{"formula": "rhombohedral YScGa₂O₆", "sg": "R3", "xc": "DFT-PBE", "remark": "doubtful: it includes the strain energy of another functional's geometry", "mixing energy relative to YGaO₃ and ScGaO₃ in the R32 structure [meV per atom]": -10.63}